| Crystal | Symmetry | Functional | Bulk modulus [GPa] |
|---|---|---|---|
| SnZr$_2$Mg | No. 139 | PBEsol | 95 |
| Al$_9$Nb$_2$Mo | No. 69 | PET-MAD-S 1.6 (machine-learned potential) | 124 |